DFT results

HSE06 run on aluminum nitride, vacant N site neighboring an interstitial H atom, charge -1, spin 1/2, about C1 symmetry, nucleus: Al with 1 H at 1.65 Å and 3 N at 1.94 to 1.96 Å, 3.08 Å from the atom with the most spin, mean of 2 alike finished: quadrupole coupling eQVzz/h of ²⁷Al = 8.77 MHz, field-gradient asymmetry η = 0.71, net spin on the atom (in its Voronoi cell) = 0.118 electrons, net s spin on the atom (in its PAW sphere) = 0.011 electrons, net p spin on the atom (in its PAW sphere) = 0.019 electrons, net d spin on the atom (in its PAW sphere) = 0.011 electrons
DD-PBE0 on HSE06 geometries run on α-alumina in #167, Al-site Mg, charge 0, spin 1/2, about C1 symmetry, nucleus: Al with 6 O at 1.83 to 2.05 Å, 2.05 Å from the atom with the most spin finished: quadrupole coupling eQVzz/h of ²⁷Al = 3.65 MHz, net spin on the atom (in its Voronoi cell) = -0.005 electrons